DFT results

Formula & Symmetry & System & Method & Remark & Incompressibility [GPa] & experiment \\
\hline
CdSc2O & R-3m & - & SevenNet-l3i5 (machine-learned potential) & doubtful: it relaxed to a cell whose proportions differ from the given one's by over 8% & 149 & - \\
HfFeIr2Co2AlGa & P-4m2 & 1:1 superlattice & MACE-MPA-0 (machine-learned potential) & - & 211 & - \\
CuO & P42/mmc & - & DFT (PBEsol) & - & 164 & - \\
Zr6CN2 & P-31m & - & MACE-MPA-0 (machine-learned potential) & - & 132 & - \\
Gd3InO & Pm-3m & - & MACE-MPA-0 (machine-learned potential) & - & 87 & - \\
Zn2Si & Fm-3m & - & PET-OMat-S (machine-learned potential) & - & 69 & - \\
Pt2Pd2SiGe & P4mm & 1:1 superlattice & PET-OMat-S (machine-learned potential) & - & 161 & - \\
LaLuK2F8 & P4/mmm & 1 + 1 superlattice & SevenNet-l3i5 (machine-learned potential) & - & 60 & - \\
Ta4ReWMnCr & Pmm2 & 1:1 superlattice & PET-OMat-S (machine-learned potential) & - & 239 & - \\
Ta5V5Ru2 & Pmma & 2:2 superlattice & DFT (PBEsol) & - & 225 & - \\
HfTaCr4 & F-43m & - & MACE-MPA-0 (machine-learned potential) & - & 204 & - \\
Zr2WSiGe & Pmc21 & 2 + 2 superlattice & PET-MAD-S 1.6 (machine-learned potential) & - & 151 & - \\
MoWPt4Pd4 & P21/m & 2:2 superlattice & EAM (force field) & - & 218 & - \\
Hf6MnInBi & P-6 & - & MACE-MPA-0 (machine-learned potential) & - & 109 & - \\
NiSiGe & P4/nmm & 1:1 superlattice & DFT (r2SCAN) & - & 140 & - \\
rock-salt TaC & - & - & rev-vdW-DF2 & - & 335 & bulk modulus 283 GPa (rock salt, single crystal, from measured single-crystal elastic constants) \\
BaSrRuNbO6 & R-3m & 2:2 superlattice & SevenNet-l3i5 (machine-learned potential) & - & 168 & - \\
AlB2-type YB2 & - & - & HSE12s & - & 173 & - \\
Ti2WAl2Ga & C2/m & - & PET-OMat-S (machine-learned potential) & - & 130 & - \\
Ca4Cu3Ag3Ga2 & R-3m & 1:1 superlattice & DFT (PBEsol) & - & 66 & - \\
LaRuAl3 & Pm-3m & - & DFT (PBEsol) & - & 96 & - \\
ZrPdGa & P63/mmc & - & PET-OMAD-S (machine-learned potential) & - & 130 & - \\
1T-HfTe2 & P-3m1 & - & r2SCAN+D3(BJ) & - & 26 & - \\
C15 TaV2 & Fd-3m & - & hybrid DFT (HSE06) & - & 220 & bulk modulus 194 GPa (C15, 298 K) \\